MgMn6Sn6 (space group No. 191)
functional: DFT-r2SCAN
formation energy of the most stable exchange antisite pair: 0.63 eV

Sr3PdAs2 (space group No. 62), Ag in an interstitial position
functional: the study of a defect (r2SCAN+rVV10, against HSE06's band edges)
formation energy of the defect with the Fermi level at mid-gap, under growth conditions that favour it: 1.49 eV
interstitial formation energy at mid-gap (elemental reference): 1.49 eV

tetragonal FeS
functional: r2SCAN+rVV10
formation energy: -0.53 eV/atom
observed: FeS (troilite, α, P-62c): formation enthalpy -23.9 kcal/mol

Ta2Te (space group P4/nmm)
functional: optB86b-vdW
ρ_calc: 12.58 g/cm³
formation energy with respect to competing phases: -7 meV per atom
electronic DOS g(EF): 0.81 per eV per atom